compound, symmetry, case, method, remark, result
LiMoOsAl, F-43m, +1.2% biaxial strain in the (001) plane, DFT-PBEsol, -, DOS within ~0.2 eV of EF 0.131 states/eV per atom; strain energy 3.241 meV/atom; ⟨σ∥⟩ (tension positive) 3.172 GPa
Ru-Rh-Pt compound RuRh₂Pt, I-4m2, -, TM, -, DOS within ~0.2 eV of EF 1.208 states/eV per atom; average electron speed at the Fermi level 4.412 10⁵ m/s
V3Mo2, R-3m, at 3 GPa, DFT-r2SCAN, -, DOS within ~0.2 eV of EF 0.797 states/eV per atom
Co2ZrGe2, I4/mmm, -1.6% biaxial strain in the (110) plane, r²SCAN+rVV10, -, DOS within ~0.2 eV of EF 0.535 states/eV per atom; strain energy 8.607 meV/atom; ⟨σ∥⟩ (tension positive) -6.175 GPa
Ta-Hg compound Ta₅Hg, P4/mmm, -, DFT-r2SCAN, -, DOS within ~0.2 eV of EF 0.973 states/eV per atom
Rh-Pt compound RhPt₃, Pm-3m, -, DFT-r2SCAN, doubtful, DOS within ~0.2 eV of EF 1.743 states/eV per atom; average electron speed at the Fermi level 3.190 10⁵ m/s
Ga₄PBiSb₂, R3m, -, TASK, -, DOS within ~0.2 eV of EF 0.037 states/eV per atom
W-Ru-Ni compound WRu₂Ni, I4/mmm, -, DFT-r2SCAN, -, DOS within ~0.2 eV of EF 1.030 states/eV per atom; average electron speed at the Fermi level 4.067 10⁵ m/s
Hf-Co compound Hf₄Co, I4/m, at 6 gigapascals, DFT (LDA), -, DOS within ~0.2 eV of EF 1.069 states/eV per atom
W-Mo-Ru-Pt compound WMoRuPt, Pmmm, -, DFT-r2SCAN, -, DOS within ~0.2 eV of EF 0.534 states/eV per atom; average electron speed at the Fermi level 6.074 10⁵ m/s; polarization-averaged intraband plasma energy 6.428 eV; ⟨ρλ⟩ (orientational average) 8.408 10⁻¹⁶ Ω m²
SnReS₃Se, P3m1, -, r²SCAN+D3(BJ)+SOC, -, DOS within ~0.2 eV of EF 0.356 states/eV per atom
In₅N₄P, R3m, at 10 gigapascals, r²SCAN+SOC, -, DOS within ~0.2 eV of EF 0.060 states/eV per atom
CaPt2BP, I4mm, -, r²SCAN+rVV10, -, DOS within ~0.2 eV of EF 0.404 states/eV per atom
L21 FeCo₂Ge, -, -, AM05+SOC, -, DOS within ~0.2 eV of EF 1.106 states/eV per atom; highest spin magnetic moment among all atomic sites 2.789 μB; max. abs. orbital moment on a single atom 0.073 μB
Hf-Ga compound HfGa₅, Cmmm, -, vdW-DF3-opt2, -, DOS within ~0.2 eV of EF 0.467 states/eV per atom
Ta5Pt, C2/m, -, MS-PBEl, -, DOS within ~0.2 eV of EF 0.637 states/eV per atom
MnP-type NiSi, Pnma, "+2.25% strain along the [010] axis, no transverse cell relaxation", SOGGA, -, "DOS within ~0.2 eV of EF 0.249 states/eV per atom; strain energy 4.831 meV/atom; uniaxial stress (+ tensile, − compressive) 5.990 GPa"
Cu-Cd compound CuCd, Pnma, -, DFT-PBEsol, doubtful, DOS within ~0.2 eV of EF 0.281 states/eV per atom
La-Cu-Al compound LaCuAl₆, P4/mmm, -, DFT-r2SCAN, -, DOS within ~0.2 eV of EF 0.239 states/eV per atom; Voigt–Reuss–Hill shear modulus 48.09 GPa; Hill Young's modulus EH 120.8 GPa; elastic tensor component C11 119.5 GPa; elastic tensor component C12 54.81 GPa; elastic tensor component C13 60.97 GPa
scandium gold silicide (ScAu₂Si₂), I4/mmm, -, DFT (LDA), -, DOS within ~0.2 eV of EF 0.279 states/eV per atom
Ba2Fe2Rh2SbAs3, C2, -, DFT-HSE06, -, DOS within ~0.2 eV of EF 0.348 states/eV per atom
Te, Pm-3m, -, DFT-PBEsol, -, DOS within ~0.2 eV of EF 0.574 states/eV per atom; average electron speed at the Fermi level 15.51 10⁵ m/s; energy relative to the P3121 phase 20.01 meV/atom
Mg-Li-Ni compound Mg₂LiNi, P4/mmm, -, DFT-HSE06, -, DOS within ~0.2 eV of EF 0.447 states/eV per atom
Nb-Mo-Al compound Nb₃Mo₃Al₂, R32, at the lattice parameters of W₃Mo₃Al₂, DFT-r2SCAN, -, DOS within ~0.2 eV of EF 0.848 states/eV per atom